formula; space group; system; functional; remark; result
a shorted capacitor of wurtzite Al0.67Sc0.33N (0001) between Pt(111) electrodes; -; 8 cation planes thick, ordered alloy with zigzag chains of the rarer cation, fcc Pt strained to fit the film, abrupt single-domain model, with 1/3 N added for each outermost cation at its top interface, polarized away from the top interface; TASK on r²SCAN+rVV10 geometries; the same calculation in HSE06 missed its lab check; "electron SBH at the interface on the tail side of the polarization vector 2.79 eV; electron barrier height for polarization directed toward the interface 2.64 eV; p-type SBH (polarization away from the interface) 1.14 eV; hole SBH at the interface on the head side of the polarization vector 1.29 eV"
Si(100)-2×1 with both atoms of every dimer capped by a single H; -; "reaction Si-H* + Ru(EtCp)(dmpd) → Si-Ru(EtCp)* + Hdmpd (ligand exchange on a hydrogen-ended surface; dmpd = 2,4-dimethylpentadienyl), periodic surface cell, 1.18 nm²"; HSE06-D3(BJ)//r²SCAN+rVV10 with a ωB97M-V cluster correction; not checked against measurements; "E_ads of the unreacted molecule (negative = bound) -0.70 eV; reaction energy from separated reactants to separated products 1.04 eV; energy change from separated reactants to products still adsorbed on the surface -0.69 eV; desorption energy of the gas-phase product 1.73 eV"
parallel-stacked 6-layer WSe₂ with an AbA BcB AbA BcB AbA BcB sequence; -; stacking order: bottom → top, anions: uppercase; LDA; not checked against measurements; "VBM relative to the vacuum level above -5.088 eV; conduction band edge E_c relative to the vacuum level on the upper side -4.130 eV"
elementary step cyclo[CCCH₂CHCHCHCH₂CH]* + O* -> cyclo[CCCH₂CHCHCCH₂CH]* + OH* on the Rh(211) surface; -; -; rev-vdW-DF2; -; "length of the breaking C-H bond in the transition state 1.48 angstrom; length of the forming H-O bond in the transition state 1.22 angstrom; imaginary frequency of the transition state (magnitude, rigid slab) 1573 cm⁻¹; net adsorbate charge at the transition state from Bader analysis -1.03 e; zero-point energy correction to the forward activation energy -0.17 eV"
HfO₂:Sc,Ta (12.5 and 12.5 cat%, respectively) in the monoclinic P21/c phase; -; zero external stress, random alloy modelled by one Hf₂₄Sc₄Ta₄O₆₄ SQS; r²SCAN+rVV10; not checked against measurements; total energy difference with respect to the polar Pca2_1 polymorph -44.6 meV per formula unit
tetragonal Pt₅InAs; P4/mmm; r²SCAN geometry; GGA-PBEsol; -; "areal ballistic conductance for transport normal to the (001) plane 0.209 ×10¹⁵ S/m²; areal ballistic conductance for transport normal to the (100) plane 0.166 ×10¹⁵ S/m²; areal ballistic conductance for transport normal to the (110) plane 0.171 ×10¹⁵ S/m²; areal ballistic conductance for transport normal to the (101) plane 0.183 ×10¹⁵ S/m²; areal ballistic conductance for transport normal to the (111) plane 0.177 ×10¹⁵ S/m²"
(0001) surface of β-Si₃N₄ bearing 6.0 NH₂ and 6.0 NH per square nanometer; -; band of the antisymmetric Si-N stretch of NH bonded to two Si (one mode per cell) at the reacting site after the step N-H* + SiMe2(NMe2)2 → N-SiMe(NMe2)2* + CH4, supercell cross-section 1.5 nm²; r²SCAN+rVV10; "not checked against measurements; the product may have lower forms"; IR intensity per cell with the field normal to the surface 110 km/mol
Bi interstitial in hydrogenated amorphous silicon carbonitride (a-SiCN:H, 39 at.% H); -; electron chemical potential at midgap; r²SCAN+rVV10 on r²SCAN geometries; "not checked against measurements; the glass is a bond-switching model"; preferred charge state 0.00 e
W at the Σ9 (221)[1-10] symmetric tilt grain boundary in bcc Mo; -; substituting for Mo 2.7 Å from the boundary plane, one solute atom per 0.89 nm²; r²SCAN; this method missed its lab check; segregation energy from substitutional solution in bulk molybdenum (negative when the solute is bound) 0.06 eV
reaction HfFCl₂(g) → HfCl₂(g) + F(g); -; -; ωB97M-V//ωB97X-D3(BJ); not checked against measurements; bond cleavage energy at 0 K 6.64 eV
free-standing defect-free graphene with one W adatom, at 6% biaxial tensile strain; -; adsorbed state, 72-atom supercell of the sheet; r²SCAN+rVV10; -; work function of the face carrying the atom 4.42 eV
third intermediate in the aqueous cleavage of the Si-N bond of Si(NH2)3-NHSi(NH2)3 (a cluster model of silicon nitride) by acid hydrolysis with H3O⁺; -; "3 further explicit waters, etchant at 1 mol/L, associative path; at this point: adduct"; ωB97M-V/SMD//B3LYP-D4; -; "WBI of the Si–N bond to the leaving group 0.77; IAO atomic charge at the Si centre 1.74 e; charge of the departing N atom in the intrinsic atomic orbital basis -1.19 e; new-bond Si–O Wiberg index 0.71"
amorphous SiO2 with 4.1 OH per nm²; -; reaction Mo(CO)6 → Mo(CO)5* + CO, 1.45 nm² cell, gas at 10 Pa; transition-state theory on HSE06-D3(BJ)//r²SCAN+rVV10; "r2SCAN+rVV10 missed its lab check on sticking probabilities; one patch of a glass that a learned potential made; the slab has a lower form"; "log₁₀ of the net reaction rate per surface site (s⁻¹) at 150 °C, side reactions ignored -4.2; log₁₀ of the net reaction rate per surface site (s⁻¹) at 250 °C, side reactions ignored -3.5; log₁₀ of the net reaction rate per surface site (s⁻¹) at 350 °C, side reactions ignored -3.0; log₁₀ of the net reaction rate per surface site (s⁻¹) at 450 °C, side reactions ignored -2.6"
Cl/Ir(111) with 1.3 Cl atoms nm⁻² adsorbed on the originally clean surface; -; reaction HCl(g) → Cl(surface) + 1/2 H2(g), 0.76 nm^2 surface supercell; RPBE//r²SCAN+rVV10; r2SCAN+rVV10 missed its lab check; cumulative average reaction energy up to this coverage, starting from zero -0.34 eV
aqueous cleavage of the In-O bond of [In(OH)3-OSi(OH)3]⁻ (a cluster model of a silicate of In) by water; -; model with 3 extra explicit waters, bond hydrolysis in pure water; LC-ωPBE-D3(BJ)/SMD//B3LYP-D4; "this method missed its lab check; the metal has fewer neighbors than in many solids, so may react far more easily than its film; the metal may hold too few waters; ωB97M-V's barriers on metals are below measured ones; forms with a further bridge, which can be much lower, were left out"; "overall free-energy barrier ΔG‡ (25 °C, largest climb from the reactants or any earlier minimum) 24.0 kJ/mol; decadic logarithm of the Eyring–Polanyi rate per bond in s⁻¹ at 25 °C in neat water 8.6"
amorphous Si₄₀O₄₀N₁₈C₁₀H₁₄ cell representing SiOCN with 11 at.% H; -; reaction Si-O + NH3 → Si-NH2 + H-O of one molecule with one Si-O bond, one site selected for a low-lying transition state and product, d(Si–O) = 1.65 Å, ∠Si–O–Si = 134°, attacked Si with 2 O and 2 N neighbors, leaving O with 2 Si; r²SCAN+rVV10; "barely checked against measurements; the glass is a bond-switching model; probably about 0.2 eV too low, to judge by coupled cluster on molecules"; "transition-state energy relative to the gas-phase molecule and pristine glass 0.25 eV; activation energy relative to the molecule's lowest-energy state next to the bond 0.91 eV"